Simulation summary

NiHfON (#11)
functional: r²SCAN
N-site Vzz: 2.36 ×10²¹ V/m²
N-site field-gradient asymmetry parameter: 0.45
magnitude of CQ(N): 1.17 MHz
max. NQR freq. (N): 1.01 MHz

Ca2MnSnCl8 (#10)
functional: r²SCAN+U+rVV10
Ca-site Vzz: -0.67 ×10²¹ V/m²
Ca-site field-gradient asymmetry parameter: 0.69
magnitude of CQ(Ca): 0.664 MHz
max. NQR freq. (Ca): 0.135 MHz
Mn-site Vzz: 1.17 ×10²¹ V/m²
Mn-site field-gradient asymmetry parameter: 0.52

Y2Si(PO4)2(P2O7) (P21212)
functional: r²SCAN
Y-site Vzz: 3.94 ×10²¹ V/m²
Y-site field-gradient asymmetry parameter: 0.63
Si-site Vzz: -0.90 ×10²¹ V/m²
Si-site field-gradient asymmetry parameter: 0.61

MnZnB (Cmcm)
functional: r²SCAN
Mn-site Vzz: -2.91 ×10²¹ V/m²
Mn-site field-gradient asymmetry parameter: 0.18
magnitude of CQ(Mn): 23.2 MHz
max. NQR freq. (Mn): 6.91 MHz
Zn-site Vzz: -3.22 ×10²¹ V/m²
Zn-site field-gradient asymmetry parameter: 0.06